Computed values

formula & space group & theory & remark & enthalpy of mixing ΔH$_{mix}$ from the Cmcm end members CaPdSn$_2$ and CaPdGe$_2$ [meV/atom] \\
\hline
Sn$_3$Pd$_2$Ca$_2$Ge & Cm & SOGGA & doubtful: it includes the strain energy of another functional's geometry & 11.68 \\